Simulation summary

At the r²SCAN+rVV10 level, triclinic C8H8Ag2N6O11Zn (space group P-1, No. 2) shows an average Bader volume per Ag atom of 22.3 Å^3, an average Bader volume per Zn atom of 9.0 Å^3, an average Bader volume per C atom of 6.2 Å^3, an average Bader volume per O atom of 16.1 Å^3, an average Bader volume per N atom of 11.2 Å^3 and an average Bader volume per H atom of 1.5 Å^3.
According to r2SCAN, orthorhombic Rb3Na4Au4 (space group Immm, No. 71) has an average Bader volume per Rb atom of 30.1 Å^3, an average Bader volume per Na atom of 12.0 Å^3 and an average Bader volume per Au atom of 51.8 Å^3.
At the r2SCAN level, orthorhombic LaMn5P3 (space group Cmcm, No. 63) shows an average Bader volume per La atom of 21.5 Å^3, an average Bader volume per Mn atom of 11.9 Å^3 and an average Bader volume per P atom of 19.6 Å^3.
According to r²SCAN+rVV10, monoclinic K2PaNpS4 (space group P2/m, No. 10) has an average Bader volume per K atom of 20.6 Å^3, an average Bader volume per Pa atom of 21.5 Å^3, an average Bader volume per Np atom of 21.5 Å^3 and an average Bader volume per S atom of 31.6 Å^3.
According to r2SCAN, orthorhombic CaO2 (space group Immm, No. 71) has an average Bader volume per Ca atom of 11.6 Å^3 and an average Bader volume per O atom of 13.2 Å^3.
According to r2SCAN, tetragonal Y2AlSi2 (space group P4/mbm, No. 127) has an average Bader volume per Y atom of 16.0 Å^3, an average Bader volume per Al atom of 17.1 Å^3 and an average Bader volume per Si atom of 26.1 Å^3.
At the r2SCAN level, Cr6Ni16Si7 G phase shows an average Bader volume per Cr atom of 11.8 Å^3, an average Bader volume per Ni atom of 11.8 Å^3 and an average Bader volume per Si atom of 10.9 Å^3.
At the r²SCAN+rVV10 level, BaCu2HfSe4 (space group I222) shows an average Bader volume per Ba atom of 28.1 Å^3, an average Bader volume per Cu atom of 16.7 Å^3, an average Bader volume per Hf atom of 15.2 Å^3 and an average Bader volume per Se atom of 33.2 Å^3.
According to r2SCAN, monoclinic CaLaMgNbO6 (space group Cm, No. 8) has an average Bader volume per Ca atom of 12.1 Å^3, an average Bader volume per La atom of 17.8 Å^3, an average Bader volume per Mg atom of 4.5 Å^3, an average Bader volume per Nb atom of 8.6 Å^3 and an average Bader volume per O atom of 13.4 Å^3.
At the r2SCAN level, orthorhombic SrAg2Zn (space group Pnma, No. 62) shows an average Bader volume per Sr atom of 19.7 Å^3, an average Bader volume per Ag atom of 25.7 Å^3 and an average Bader volume per Zn atom of 18.2 Å^3.
According to r2SCAN, Hf4CoCu (space group P4/mmm) has an average Bader volume per Hf atom of 18.1 Å^3, an average Bader volume per Co atom of 18.3 Å^3 and an average Bader volume per Cu atom of 18.7 Å^3.
According to r²SCAN+rVV10, Ca3PdSn3Bi2 (space group P-62m) has an average Bader volume per Ca atom of 15.4 Å^3, an average Bader volume per Pd atom of 23.6 Å^3, an average Bader volume per Sn atom of 30.7 Å^3 and an average Bader volume per Bi atom of 42.4 Å^3.
According to r²SCAN+U, rhombohedral Cs2KNpF6 (space group R-3m, No. 166) has an average Bader volume per Cs atom of 38.6 Å^3, an average Bader volume per K atom of 18.3 Å^3, an average Bader volume per Np atom of 19.2 Å^3 and an average Bader volume per F atom of 18.6 Å^3.
At the r2SCAN level, rhombohedral Ba2Pt6GaP (space group R-3m, No. 166) shows an average Bader volume per Ba atom of 25.0 Å^3, an average Bader volume per Pt atom of 22.4 Å^3, an average Bader volume per Ga atom of 13.3 Å^3 and an average Bader volume per P atom of 13.2 Å^3.
At the r²SCAN+rVV10 level, Tl3AlBr6 (space group Cmc21) shows an average Bader volume per Tl atom of 33.8 Å^3, an average Bader volume per Al atom of 5.3 Å^3 and an average Bader volume per Br atom of 41.3 Å^3.
At the r2SCAN level, NaTlCa2O4 (space group Imma) shows an average Bader volume per Na atom of 7.8 Å^3, an average Bader volume per Tl atom of 16.8 Å^3, an average Bader volume per Ca atom of 11.4 Å^3 and an average Bader volume per O atom of 15.1 Å^3.
According to r2SCAN, orthorhombic Hf2PtN (space group Cmcm, No. 63) has an average Bader volume per Hf atom of 12.9 Å^3, an average Bader volume per Pt atom of 22.2 Å^3 and an average Bader volume per N atom of 11.8 Å^3.
At the r2SCAN level, Mg8B5N10I (space group Imma) shows an average Bader volume per Mg atom of 5.7 Å^3, an average Bader volume per B atom of 3.3 Å^3, an average Bader volume per N atom of 23.9 Å^3 and an average Bader volume per I atom of 52.4 Å^3.
According to r2SCAN, orthorhombic Pt3Zn5 (space group Cmmm, No. 65) has an average Bader volume per Pt atom of 19.0 Å^3 and an average Bader volume per Zn atom of 11.2 Å^3.
At the r2SCAN level, tetragonal MgZr2Ti (space group P4/mmm, No. 123) shows an average Bader volume per Mg atom of 11.4 Å^3, an average Bader volume per Zr atom of 29.5 Å^3 and an average Bader volume per Ti atom of 16.2 Å^3.
According to r²SCAN+rVV10, orthorhombic Ba3AlP3 (space group Pnma, No. 62) has an average Bader volume per Ba atom of 28.4 Å^3, an average Bader volume per Al atom of 8.3 Å^3 and an average Bader volume per P atom of 38.3 Å^3.
According to r2SCAN, monoclinic TiNb2O7 (space group Cm, No. 8) has an average Bader volume per Ti atom of 7.3 Å^3, an average Bader volume per Nb atom of 9.5 Å^3 and an average Bader volume per O atom of 15.0 Å^3.
According to r2SCAN, orthorhombic NiPdRhS4 (space group Imma, No. 74) has an average Bader volume per Ni atom of 9.5 Å^3, an average Bader volume per Pd atom of 19.5 Å^3, an average Bader volume per Rh atom of 13.7 Å^3 and an average Bader volume per S atom of 18.5 Å^3.
At the r2SCAN level, Ca3Pt2Ge3 (space group Cmcm) shows an average Bader volume per Ca atom of 13.8 Å^3, an average Bader volume per Pt atom of 27.6 Å^3 and an average Bader volume per Ge atom of 24.0 Å^3.